Crystal & Space group & Case & Theory & Remark & Result \\
\hline
magnesium oxide (MgO) & - & defect pair of a boron-for-magnesium substitution and an oxygen monovacancy, charge +3, Cs symmetry, atom: the defect's B, with 3 O and 3 Mg as neighbours & r²SCAN & - & largest eigenvalue of the on-site force-constant matrix (all other atoms held fixed) 43.2 eV/Å²; second-largest eigenvalue of the single-atom Hessian (all other atoms frozen) 40.3 eV/Å²; smallest eigenvalue of the on-site force-constant matrix with all other atoms held fixed 17.4 eV/Å² \\
purple plague (AuAl$_{2}$) & Fm$\bar{3}$m, #225 & slip along [100] on the (001) plane, slip between atomic layers separated by 1.50 Å & r²SCAN & not checked against measurements & unstable stacking-fault energy, relaxed only along the normal 1444 mJ/m²; fractional slip displacement at the energy maximum, relaxed only along the plane normal 0.29; peak restoring shear stress from the GSFE curve, normal-only relaxation 13.25 GPa \\
bilayer of α-In2Se3-type In2S3 (fourfold side down) on α-In2Se3-type In2S3 (fourfold side up) in AcBbA AbBcA stacking & - & anion positions in capital letters, lowest atomic plane first & rev-vdW-DF2 & not checked against measurements; a layer's own planes slip at some shifts, so it may keep its form only by symmetry; sensitive to the choice of valence shells & bilayer energy minus that of the AcBbA BcCaB stacking order 88.46 meV per unit cell; interlayer spacing d (between the facing atomic planes) 3.690 angstrom \\
F substituting for O in an orthorhombic Hf$_{0.5}$Zr$_{0.5}$O$_{2}$ stack between TiN(111) electrodes with 5.6 nm⁻² excess O & - & 1.3 Å from the outermost atomic plane of the electrode at interface 2, coordinated by 3 Ti and 1 Zr, 6.3×10¹³ cm⁻² & LAK & one site in one model & number of electrons transferred from the defect to the electrode (Bader) 0.47; atoms-in-molecules (AIM) net charge on the fluorine atom -0.87 e \\
the product complex of the gas-phase abstraction RuCl4 + SiCl3 → RuCl3 + SiCl4 & - & doublet & ωB97X-D3(BJ) & a ground state's spin is unsure & entropy change from the isolated reactants at 298 K and 1 bar -164.1 J/(mol K) \\
breakup of surface-bound CCHCHCHC into adsorbed CHCHCHC and a C adatom on the (111) face of rhodium already carrying 6.0 oxygen atoms per square nanometer & - & slab area 1.01 × 10⁻¹⁴ cm² per cell & r2SCAN+rVV10//rev-vdW-DF2 & the same calculation in rev-vdW-DF2 missed its lab check on clean surfaces' barriers; the slab's lower magnetic state isn't used & forward barrier E$_{a}$,fwd, referenced to the adsorbed reactant 1.58 eV; E$_{a}$ of the reverse step, with the products adsorbed apart as the reference 0.74 eV; transition-state energy relative to that on the clean surface, both referenced to the gas phase 0.95 eV \\
aqueous conversion of [Co(CO3)(H2O)4] (distorted octahedral, quartet, ligand bound by 2 O) to [Co(CO3)(H2O)3] (trigonal bipyramidal, quartet, ligand bound by 2 O) & - & balanced by liquid water; ligand, in any protonation state: carbonate & LC-ωPBE-D3(BJ)/SMD//B3LYP-D4 with no outer waters & not checked against measurements & standard Gibbs free energy change at 25 °C 5.1 kJ/mol \\
bare CoSi$_{2}$(111) slab with a Si-Co-Si top trilayer & - & reaction H2 → H* + H*, cell footprint 1.10 nm², gas pressure set to 10 Pa & transition-state theory on optB88-vdW//r2SCAN+rVV10 & r2SCAN+rVV10 missed its lab check on barriers; assumes that the H is carried off & log10 of the net rate per site in s⁻¹ at 150 °C, for this reaction in the absence of competing ones -0.8; log10 of the net rate per site in s⁻¹ at 250 °C, for this reaction in the absence of competing ones 0.3; log10 of the net rate per site in s⁻¹ at 350 °C, for this reaction in the absence of competing ones 1.1; log10 of the net rate per site in s⁻¹ at 450 °C, for this reaction in the absence of competing ones 1.7 \\